Formula	Space group	Theory	Formation energy [eV/atom]
BaSiN₂	No. 122	DFT-r2SCAN	-1.26
tungsten zirconium titanium nitride (W₃ZrTi₂N₆)	No. 123	DFT-HSE06	-0.74